DFT results

Compound  Symmetry  Theory  Result
Ca3Ga2Si4  P-62m, #189  r2SCAN  magnetization M 0.00 μB per atom
Tl2HfF6  Fm-3m, #225  r2SCAN  calculated Eg 5.28 eV
Y5Rh3  P63/mcm, #193  r2SCAN  calculated density 6.72 g/cm3; energy relative to the most stable decomposition products 39 meV/atom; E_coh 5.31 eV/atom; DOS at the Fermi level 0.87 per eV per atom
HgInPb  P3m1, #156  r2SCAN  magnetization M 0.00 μB per atom